Computed values

wurtzite aluminum nitride, Ga_{Al}–V_{Al} complex, charge -1, spin 1, about C1 symmetry, nucleus: N with 3 Al at 1.80 to 1.82 Å, 3.45 Å from the atom with the most spin by r2SCAN on HSE06 geometries => ¹⁴N nuclear quadrupole coupling constant 0.58 MHz, spin density integrated over the atom's Voronoi cell 0.130 electrons
beta-Si3N4 in P63/m, Hf on Si's site next to Mg on Si's site, charge -1, spin 1/2, about Cs symmetry, nucleus: N with 3 Si at 1.75 to 1.77 Å, 2.86 Å from the atom with the most spin, mean of 2 alike by r2SCAN on HSE06 geometries => ¹⁴N nuclear quadrupole coupling constant -1.36 MHz, spin density integrated over the atom's Voronoi cell 0.086 electrons